At the SevenNet-0+D3(BJ) (machine-learned potential) level, the (010) surface plane of Cd$_{2}$STe (space group Pmc2$_{1}$, No. 26) (22.5 Å thick layer) shows a surface energy of 0.36 J/m².